Computed values

Calculations on a neutral vacant In site (11-fold site) in Cu-In compound CuIn2 (I41/acd) (calculated in a cell of 24 atoms) with LDA yield an electronic density of states near the Fermi level (within about 0.4 eV) of 0.341 states/eV per atom.
Calculations on In2AlGa3P4As2 (C2) with HSE06 yield an average distance between Al and its 4 nearest neighbours of 2.394 Å and an average distance between Ga and its 4 nearest neighbours of 2.417 Å.
Calculations on the (11-20) facet of MnHgTe2 (manganese mercury telluride) (R-3m) (thickness t = 5.7 Å) with r²SCAN yield a net spin moment of 0.8 μB per atom.
With optB88-vdW, we obtain for the Mg-Y-Ir-Zn compound Mg3Y3Ir2Zn (P31m) an electronic density of states near the Fermi level (within about 0.4 eV) of 0.643 states/eV per atom.
With PBEsol, we obtain for BaPbSr2Hf2S8 (Amm2) (remark: doubtful) a direction-averaged hole mass mh (harmonic mean) of 0.894 mₑ.
With r2SCAN+D3(BJ), we obtain for TiSn3S4Se4 (C2) a calculated widest band gap in the vicinity of the Fermi level of 0.375 eV and a calculated energy of the lowest unoccupied state relative to the highest occupied state of 0.375 eV.
With PBEsol, we obtain for the Sc-Fe-Ga-Sn compound Sc3FeGa3Sn2 (P-62m) an electronic density of states near the Fermi level (within about 0.4 eV) of 0.480 states/eV per atom.
Calculations on the (10-10) surface of SrZnO2 (P3121) (16.3 Å film) with r2SCAN+D3(BJ) yield an E_surf of 1.2 J m⁻².
With sX-LDA, we obtain for a neutral As-on-Al antisite (next to 2 As and 2 Sb) in InAl4As3Sb2 (Cm) (30-atom cell) a calculated widest band gap in the vicinity of the Fermi level of 0.656 eV and a calculated energy of the lowest unoccupied state relative to the highest occupied state of 0.656 eV.
With HISS, we obtain for a neutral vacant P site (site 1 of 3) in Ga2Al3N2P3 (P1) (calculated in a cell of 30 atoms) a calculated widest band gap in the vicinity of the Fermi level of 0.539 eV, a calculated energy of the lowest unoccupied state relative to the highest occupied state of 0.539 eV, a total magnetic moment per cell of 1 μ_B and a highest spin moment of any atom of 0.150 μ_B.
With r2SCAN+D3(BJ)-ATM, we obtain for Au substituting for Ag in AgCu5Zn4 (P4/mmm) (1 in 4) (remark: doubtful) an electronic density of states near the Fermi level (within about 0.4 eV) of 0.224 states/eV per atom.
Calculations on the neutral Ca self-interstitial in Ca-In-Ga compound CaIn2Ga2 (I4/mmm) (25-atom supercell, referenced to the pure elements) with r2SCAN+D3(BJ)-ATM yield a ΔEf of 1.6 eV.
With r²SCAN, we obtain for Bi substituting for Se in KAgCdSe2 (P-1) (1 in 12) a total magnetic moment per cell of 1 μ_B and a highest spin moment of any atom of 0.274 μ_B.
With TASK, we obtain for a sheet of CoAsO4 (C2/m) (1 layer) an electron affinity (EA) of 5.6 eV.
With r2SCAN+D3(BJ)-ATM, we obtain for Bi substituting for Si in CaSiN2 (I-42d) (1 in 16) (remark: doubtful: it includes the strain energy of another functional's geometry) a substitution energy E_sub of 7.5 eV.
Calculations on Rb2CrH5 (rubidium chromium hydride) (P4/mmm) with HSE06 (remark: not the ground state) yield a lattice constant a of 6.293 Å and a unit-cell parameter c of 3.675 Å.
With PBEsol, we obtain for KNaZnCdBiSb (Cm) a calculated electronic band gap of 0.0 eV.
With HSE06, we obtain for Bi substituting for Te (site 1 of 3) in Cd7S3SeTe3 (Cm) (1 in 9) a calculated energy of the lowest unoccupied state relative to the highest occupied state of 0.000 eV.
Calculations on the (100) facet of CaAl2Te4 (calcium aluminum telluride) (P4/nbm) (thickness t = 8.0 Å) with PBEsol yield a calculated Eg (direct) of 1.986 eV.
With PET-MAD-S 1.6 (machine-learned potential), we obtain for Zr6C5 (zirconium carbide) (C2/m) a lowest Γ-point phonon frequency excluding acoustic modes (imaginary reported as negative) of 166.2 cm^-1.
As measured, CoPt3 (Pm-3m) has an ordered moment of 1.64 μB (Cu3Au type, for Co, atomically ordered). Calculations on L12 CoPt3 with PBEsol yield an electronic density of states near the Fermi level (within about 0.4 eV) of 1.317 states/eV per atom, a spin polarization ratio near the Fermi energy of -44.38 % and a highest spin moment of any atom of 1.917 μ_B.
With rVV10, we obtain for a free-standing 2D crystal of 2H-niobium ditelluride (thickness 1 layer) a cleavage energy Ecl of 0.5 J m⁻².
With PBEsol, we obtain for In2Ga3Al2P7 (indium gallium aluminum phosphide) (R3m) an elastic constant C13 of 41.83 GPa, an elastic constant C33 of 157.6 GPa, an elastic constant C44 of 37.69 GPa, a VRH Poisson's ratio of 0.269 and a Vickers hardness HV from an empirical formula of 6.494 GPa.
With HSE06, we obtain for LaFeCoAsN (Cmc21) (remark: doubtful) a highest spin moment of any atom of 2.994 μ_B.